First-principles data

Compound	Space group	Method	Result
Na₂Sr₂HgPo₂Te	R3̄m	r2SCAN+rVV10	volumetric mass density 6.04 g/cm^3; E_compound − E_competing phases 60 meV atom⁻¹; cohesive energy per atom 3.03 eV per atom
YIrSi	Pnma	r²SCAN	volumetric mass density 9.56 g/cm^3; E_compound − E_competing phases -23 meV atom⁻¹; cohesive energy per atom 6.45 eV per atom; DOS at the Fermi level 0.33 per eV per atom